When Pd₅PtIn₆ [Cmmm] is calculated with r²SCAN, the occupation n_4d per Pd atom is 9.4, the centroid of the occupied Pd 4d PDOS (EF = 0) is -3.34 eV, the occupation n_5d per Pt atom is 9.1, the centroid of the occupied Pt 5d PDOS (EF = 0) is -3.51 eV, the occupation n_5s per In atom is 1.0 and the centroid of the occupied In 5s PDOS (EF = 0) is -6.88 eV. We ran r2SCAN+rVV10 on Y₈Ge₃PTe₄ [R-3m] and found that its second-order elastic constant C11 is 131 GPa, its second-order elastic constant C12 is 34.2 GPa, its second-order elastic constant C13 is 45.3 GPa, its second-order elastic constant C33 is 117 GPa, its second-order elastic constant C44 is 57.7 GPa and its second-order elastic constant C14 is -17.7 GPa. We ran r²SCAN on Y₂Ni₃RuGe₄ [P-4m2] and found that its K0 is 142 GPa. We ran r²SCAN on MgTi₄Pt₅ [P4/mmm] and found that its unscreened plasma frequency is 4.55 eV, its RMS Fermi velocity is 4.97 ×10⁵ m/s, its bulk resistivity × electron mean free path is 12.5 ×10⁻¹⁶ Ω m², its ωp,min is 4.12 eV, its plasma frequency along the direction where it is highest is 4.75 eV and its product of bulk resistivity and mean free path (ρ0λ) along the optimal axis is 11.4 ×10⁻¹⁶ Ω m². We ran r²SCAN on Y₂MgZrN [P4/mmm] and found that its reflectance at 450 nm is 49 %, its reflectance at 550 nm is 46 %, its reflectance at 633 nm is 43 % and its reflectance at 650 nm is 44 %. When Mg₄Ag₂Ga₅ [P2/m] is calculated with r²SCAN, the orbital-resolved DOS at EF for Ag 4d (eV⁻¹ per Ag atom) is 0.037, the orbital-resolved DOS at EF for Ga 4s (eV⁻¹ per Ga atom) is 0.10 and the orbital-resolved DOS at EF for Ga 4p (eV⁻¹ per Ga atom) is 0.39. When C10H7N3O [P-1] is calculated with r2SCAN+rVV10, the energy above the hull (EAH) is 252 meV/atom, the cohesion energy is 5.31 eV/atom and the mass density is 1.52 g/cm³. We ran r²SCAN on Mn₅Co₆Al [Cmmm] and found that its second-order elastic constant C44 is 161 GPa, its second-order elastic constant C55 is 162 GPa and its second-order elastic constant C66 is 85.1 GPa.